Simulation summary

## gaseous iodine pentafluoride (IF5), I atom (bonded to 5 F), isolated-molecule calculation
r2SCAN+rVV10 results
shortest I–F bond: 1.83 Å
maximum I–F bond length: 1.89 Å